CuAu-ordered GaAs0.5P0.5, interstitial sulfur atom
functional: the study of a defect in DD-RSH-CAM (with r²SCAN's lattice and size correction)
donor level below the CBM (DD-RSH-CAM): 1.83 eV
deepest defect level from the nearest band edge (DD-RSH-CAM): 0.09 eV

SrNi2As2 (I4/mmm)
functional: r²SCAN+rVV10
total magnetic moment per atom: 0.00 μB per atom

rhombohedral KInO2 (R-3m)
functional: r²SCAN
cell volume per atom: 14.5 Å³/atom

tetragonal ZnGa2GeN4(1 1 0) surface (I-42m)
functional: band alignment in G0W0 (on r²SCAN's bands)
G0W0 electron affinity of the most stable surface: 3.90 eV

orthorhombic Ca3Cr2O7(1 0 0) surface (Cmc21)
functional: r²SCAN
remark: on (100), nearest to Ca and O
kinetic barrier to dissociation of surface-bound H2 with the r2SCAN meta-GGA: 0.26 eV
r²SCAN barrier height E_b for dissociative chemisorption of gaseous H2: 0.167 eV
energy of the H2 dissociation transition state with the r2SCAN functional: 0.17 eV

orthorhombic ordered Zr0.25Ti0.75N (Cmmm)
functional: r²SCAN
calculated density: 5.94 g/cm^3
energy relative to the most stable decomposition products: 53 meV per atom
cohesive energy: 6.75 eV/atom
N(E_F): 0.42 per eV per atom

orthorhombic La3Ir2Cu (Pnma)
functional: r²SCAN
calculated density: 9.74 g/cm^3
energy relative to the most stable decomposition products: 11 meV per atom
cohesive energy: 5.61 eV/atom
N(E_F): 0.53 per eV per atom

CuInSnSe4 (I-4), temperature: 300, doping: 20
functional: r²SCAN
complexity factor (n-type, 10²⁰ carriers/cm³, 300 K): 0.5
peak σS² along the most favorable axis relative to σS² along the least favorable axis at equal n-type doping (300 K): 1.3
Fermi surface complexity factor at 300 K for a hole concentration of 10²⁰ cm⁻³: 2.8
p-type PF_best/PF_worst at 300 K and the optimal doping for the best axis: 1.0

tetragonal ordered ZnSe0.75S0.25(1 1 0) surface (I-42m)
functional: r²SCAN
surface energy γ: 0.45 J/m²

monoclinic InGa11Si36C36N12 (Cm)
functional: HSE
computed E_gap with SO coupling: 3.57 eV

Fe3P (I-4)
functional: a learned potential, on slabs that it relaxed and DFT didn't
mean surface energy γ of the equilibrium morphology (slabs relaxed by ML force field, not by DFT): 2.15 J/m²
percentage area of the dominant form in the equilibrium habit, from slabs optimised with a machine-learned interatomic potential and not DFT: 36 %
flatness of the equilibrium crystal shape from slabs relaxed with a machine-learning potential rather than DFT: 1
equilibrium crystal shape (ECS) elongation from MLFF-relaxed slabs without DFT relaxation: 1.08
equilibrium morphology sphericity (slabs optimised by ML potential, not by DFT): 0.95

monoclinic Ca4Al2Si2O11 (C2)
functional: r²SCAN+rVV10
formation enthalpy: -3.36 eV/atom